| compound | space group | case | method | result |
|---|---|---|---|---|
| monoclinic C6H4N2Se | P2_1/c, monoclinic | at 1.5 gigapascals | r²SCAN+D3(BJ) | distance from C to its farthest first-shell neighbor 1.387 Å; relative change in volume ΔV/V_0 -8.519 % |
| monoclinic C12H16CdN2O8 | C2/m, monoclinic | at 4.5 gigapascals | r²SCAN+D3(BJ) | distance from C to its farthest first-shell neighbor 1.481 Å; relative change in volume ΔV/V_0 -14.16 % |
| Sn5C4O | Immm | -1.5% biaxial strain in the (001) plane | DFT-r2SCAN | distance from C to its farthest first-shell neighbor 2.524 Å; out-of-plane strain normal to (001) 1.015 % |
| triclinic C6H16B2Cl4N2 | P-1, triclinic | - | HSE06+D3 | distance from C to its farthest first-shell neighbor 1.091 Å |
| orthorhombic C4H12Si | Pnma, orthorhombic | at 2 gigapascals | HSE06+D3 | distance from C to its farthest first-shell neighbor 1.090 Å; relative change in volume ΔV/V_0 -14.95 % |
| monoclinic C6H11I3N2O | P2_1/c, monoclinic | at 2 gigapascals | DFT-PBEsol | distance from C to its farthest first-shell neighbor 1.486 Å; relative change in volume ΔV/V_0 -16.38 % |
| triclinic C3S8 | P-1, triclinic | - | r²SCAN+D3(BJ) | distance from C to its farthest first-shell neighbor 1.734 Å |
| orthorhombic Si2C3 | Imma, orthorhombic | +1.6% equibiaxial strain in (010) | r²SCAN+D3(BJ) | distance from C to its farthest first-shell neighbor 1.537 Å; out-of-plane strain normal to (010) -0.647 % |
| C12H4Br4O2 | P21/c | at 2 GPa | r²SCAN+D3(BJ) | distance from C to its farthest first-shell neighbor 1.464 Å; relative change in volume ΔV/V_0 -9.722 % |
| orthorhombic C4H16Cl6N2Pt | Immm, orthorhombic | at 2 gigapascals | HSE06+D3 | distance from C to its farthest first-shell neighbor 1.085 Å; relative change in volume ΔV/V_0 -14.20 % |
| Si2CGe | Pmc21 | - | DFT-r2SCAN | distance from C to its farthest first-shell neighbor 1.994 Å |
| orthorhombic CTe2 | Pbcn, orthorhombic | - | HSE06+D3 | distance from C to its farthest first-shell neighbor 1.895 Å |
| C6H6N2O4S | Cc | at 3 GPa | HSE06+D3 | distance from C to its farthest first-shell neighbor 1.443 Å; relative change in volume ΔV/V_0 -11.71 % |
| Co5GaC2 | Immm | - | DFT-PBEsol | distance from C to its farthest first-shell neighbor 2.141 Å |
| triclinic C32H30O8S2 | P-1, triclinic | at 0.5 gigapascals | rVV10 | distance from C to its farthest first-shell neighbor 1.498 Å; relative change in volume ΔV/V_0 -3.207 % |
| orthorhombic V3GaC | Cmcm, orthorhombic | at 1.5 gigapascals | DFT-r2SCAN | distance from C to its farthest first-shell neighbor 2.022 Å; relative change in volume ΔV/V_0 -0.779 % |